AlAuLaSi2 in I4mm | GGA-PBEsol (remark: without LO-TO splitting) | highest optical phonon frequency at Γ: 358 cm^-1